First-principles data

- BaCu3S3 [R-3], neutral S-on-Cu antisite, 28-atom cell, from the pure elements: HSE06 (remark: doubtful: it includes the strain energy of another functional's geometry) formation energy 2.34 eV